Calculated properties

Ca3NiSi3 (C2/m) was studied in r2SCAN meta-GGA, where its average Bader charge of Ca equals 1.34 e, its average Bader charge of Ni equals -0.73 e and its average Bader charge of Si equals -1.09 e.

Within r2SCAN meta-GGA, Ta5Nb2Co6 (R-3m) is found to have an average Bader charge of Ta of 0.66 e, an average Bader charge of Nb of 0.67 e and an average Bader charge of Co of -0.78 e.

CuGe$_{2}$As$_{3}$ (#9) was studied in r2SCAN meta-GGA, where its average Bader charge of Cu equals 0.21 e, its average Bader charge of Ge equals 0.47 e and its average Bader charge of As equals -0.38 e.

Ba3CaGe2 (Ibam) was studied in r2SCAN meta-GGA, where its average Bader charge of Ba equals 1.10 e, its average Bader charge of Ca equals 1.29 e and its average Bader charge of Ge equals -2.30 e.

Within r2SCAN+U, CaMg$_{14}$MnO$_{16}$ (calcium magnesium manganese oxide) (#47) is found to have an average Bader charge of Ca of 1.47 e, an average Bader charge of Mg of 1.74 e, an average Bader charge of Mn of 1.46 e and an average Bader charge of O of -1.71 e.

Within r2SCAN meta-GGA, Nd₂AuP₂O (#12) is found to have an average Bader charge of Nd of 1.91 e, an average Bader charge of Au of -0.54 e, an average Bader charge of P of -0.94 e and an average Bader charge of O of -1.39 e.

ordered Cs$_{1.5}$Rb$_{0.5}$CdH$_{4}$ (#164) was studied in r2SCAN meta-GGA, where its average Bader charge of Cs equals 0.81 e, its average Bader charge of Rb equals 0.78 e, its average Bader charge of Cd equals 0.53 e and its average Bader charge of H equals -0.54 e.

W3Al (Pm-3n) was studied in r2SCAN meta-GGA, where its average Bader charge of W equals -0.57 e and its average Bader charge of Al equals 1.70 e.

the Mg-Ni-Sn compound Mg$_{2}$NiSn (#194) was studied in r2SCAN meta-GGA, where its average Bader charge of Mg equals 1.49 e, its average Bader charge of Ni equals -2.02 e and its average Bader charge of Sn equals -0.97 e.

Within r2SCAN meta-GGA, the La-Ir-Ga-Sn compound La$_{2}$Ir$_{4}$Ga$_{3}$Sn (#115) is found to have an average Bader charge of La of 1.67 e, an average Bader charge of Ir of -1.30 e, an average Bader charge of Ga of 0.43 e and an average Bader charge of Sn of 0.56 e.

Within r2SCAN meta-GGA, the Y-Au-Ga compound Y$_{3}$AuGa$_{12}$ (#123) is found to have an average Bader charge of Y of 1.51 e, an average Bader charge of Au of -0.81 e and an average Bader charge of Ga of -0.31 e.

the Zr-Fe-Zn compound Zr$_{6}$FeZn (#139) was studied in r2SCAN meta-GGA, where its average Bader charge of Zr equals 0.41 e, its average Bader charge of Fe equals -1.29 e and its average Bader charge of Zn equals -1.18 e.